Calculated properties

an O vacancy near the interface of SiO2 on Si(001) (model 3), 0.9 Å into the Si from interface 1, total charge 0, reaction: Si-Si + H2O → Si-OH + H-Si
functional: RPBE + transition-state theory with a kT/h prefactor
remark: one path at one site in one model; the bonds that change differ from those named; not checked against measurements
log10 of the ZPE-corrected reverse rate constant in s⁻¹ at 125 °C: -3.5
log10 of the ZPE-corrected reverse rate constant in s⁻¹ at 400 °C: 3.4

Ru in P6$_3$/mmc, Al-F complex (substitutional Al and off-center substitutional F on two Ru sites), 96-site cell, d$_{pair}$ = 1.83 Å, site-to-site distance 2.71 Å, 3 host neighbors in common, CN(F–Ru) = 4
functional: r2SCAN
shortest F-Ru interatomic distance: 2.32 angstrom
off-center displacement of F: 1.07 angstrom

HBr on beta-Si$_3$N$_4$ (10$\bar{1}$0) having 4.5 NH$_2$/nm² plus 4.5 NH/nm², undissociated, 0.76 molecules/nm²
functional: HSE06-D3//r2SCAN+rVV10
remark: not checked against measurements; at best metastable, as a reacted form is lower in r2SCAN+rVV10
adsorption energy E$_{ads}$ (negative = exothermic): -0.35 eV

N$_2$H$_4$ on F-precovered Rh(111) (9.9 F/nm²), A = 1.01 nm²
functional: RPBE//rev-vdW-DF2
remark: the same calculation in rev-vdW-DF2 missed its lab check on clean surfaces
E$_{ads}$ (negative if bound): -2.45 eV
change in adsorption energy relative to the clean surface (positive = weaker binding): -1.85 eV